r²SCAN gives P substituting for Sc at the Σ5 (210)[001] symmetric tilt grain boundary in L12 Al3Sc (0.89 solute atoms per nm²) (remark: not checked against measurements) a minimum E_seg with respect to an equivalent bulk Al3Sc site (negative if bound) of -1.46 eV.